{"compound": "CeCoO3", "space_group": "Cmcm", "method": "r²SCAN+U", "largest sphere-integrated spin magnetic moment [μB]": 2.55, "stabilization energy of the best altermagnetic state over the best competing magnetic state [meV per magnetic atom]": -1.1}